Calculations on the neutral O interstitial (O(i)) in Se (P3_121) (27-atom cell, from the pure elements) with r²SCAN+D4 (remark: doubtful: it includes the strain energy of another functional's geometry) yield an E_form of 0.14 eV. With DFT (PBE), we obtain for a neutral Sr-site vacancy (V(Sr)) in Cu2HfSrSb4 (P4mm) (32-atom cell, from the pure elements) an E_form of 2.86 eV. With PET-OMAD-S (machine-learned potential), we obtain for neutral antisite Si on the C sublattice (Si(C)) (next to 1 Si and 3 Ta) in TaSiC2 (P6_3mc) (32-atom cell, from the pure elements) an E_form of 2.71 eV. Calculations on neutral antisite As on the Co sublattice (As(Co)) in skutterudite CoAs3 (32-atom cell, Co-rich) with MACE-MPA-0+D3(BJ) (machine-learned potential) yield an E_form of 3.42 eV. Calculations on neutral antisite Ta on the Zr sublattice (Ta(Zr)) in ZrTaS4 (P2/m) (24-atom cell, from the pure elements) with PBE+D3(BJ) yield an E_form of 1.56 eV. Calculations on a neutral O interstitial in Cu4O3 (I41/amd) (28-atom cell, Cu-rich) with SevenNet-0 (machine-learned potential) yield an E_form of 0.95 eV. Calculations on a neutral Te-site vacancy (V(Te)) (next to 2 Bi and 1 Sb) in a sheet of BiSbSeTe2 (20-atom cell, from the pure elements) with r2SCAN meta-GGA (remark: doubtful: it includes the strain energy of another functional's geometry) yield an E_form of 1.49 eV. Calculations on a neutral O-site vacancy (V(O)) (site 2 of 4) in Zn2MgO3 (C2/m) (24-atom cell, from the pure elements) with DFT-LDA (remark: doubtful: it includes the strain energy of another functional's geometry) yield an E_form of 5.39 eV. With DFT (PBE), we obtain for a neutral Ge-site vacancy (V(Ge)) (next to 4 Si) in SnSi2Ge3 (P3m1) (24-atom cell, from the pure elements) an E_form of 2.30 eV. Calculations on neutral antisite Sc on the In sublattice (Sc(In)) in ordered Sc0.5In0.5N (R-3m) (28-atom cell, from the pure elements) with r2SCAN meta-GGA yield an E_form of -4.47 eV. With MACE-MPA-0 (machine-learned potential), we obtain for a neutral O-site vacancy (V(O)) in RuBiO3 (R3c) (30-atom cell, from the pure elements) an E_form of 3.01 eV. With DFT (PBEsol), we obtain for a neutral Sb-site vacancy (V(Sb)) in anti-Th3P4-type La4Sb3 (28-atom cell, La-rich) an E_form of 1.08 eV. Calculations on a neutral Te vacancy (site 1 of 4) in WMo3Te8 (P-6m2) (36-atom cell, from the pure elements) with rVV10 yield an E_form of 2.09 eV. With DFT (PBE), we obtain for a neutral H interstitial in Li3Pb (Fm-3m) (32-atom cell, Pb-rich) (remark: doubtful: it includes the strain energy of another functional's geometry) an E_form of 0.43 eV. Calculations on a neutral Zn-site vacancy (V(Zn)) (site 5 of 6) in ordered ZnSe0.5Te0.5 (P3m1) (36-atom cell, from the pure elements) with DFT (PBEsol) (remark: doubtful: it includes the strain energy of another functional's geometry) yield an E_form of 2.30 eV. Calculations on a neutral Ge-site vacancy (V(Ge)) (site 1 of 9) in ordered Ge0.9Si0.1 (R3m) (30-atom cell, Si-rich) with rSCAN (remark: doubtful: it includes the strain energy of another functional's geometry) yield an E_form of 2.91 eV.